PET-OMat-S (machine-learned potential) predicts that CuAgMgSiSe2Te2 (C2) has a shear modulus (VRH average) of 18.00 GPa, an E_VRH of 47.92 GPa, a Poisson's ratio (Voigt–Reuss–Hill average) of 0.331, a polycrystalline longitudinal sound velocity of 3.812 km s⁻¹, a transverse wave speed cT in a polycrystalline solid of 1.915 km s⁻¹ and a θD from elastic constants of 213.3 K.

PET-OMat-S (machine-learned potential) gives Zr2VTe4 (No. 2) a shear modulus (VRH average) of 31.92 GPa, an E_VRH of 80.63 GPa, a highest phonon frequency at q = 0 for the cell used in the calculation of 213.1 cm^-1, a Poisson's ratio (Voigt–Reuss–Hill average) of 0.263, a polycrystalline longitudinal sound velocity of 3.832 km s⁻¹ and a transverse wave speed cT in a polycrystalline solid of 2.173 km s⁻¹.